Simulation summary

Compound & Space group & Method & Excess enthalpy over a mechanical mixture of P$\bar{4}$m2 K$_{2}$CaCdSb$_{2}$ and P$\bar{4}$m2 K$_{2}$CaCdBi$_{2}$ [meV/atom] \\
\hline
K$_{4}$Ca$_{2}$Cd$_{2}$BiSb$_{3}$ & #42 & DFT-LDA & 0.661 \\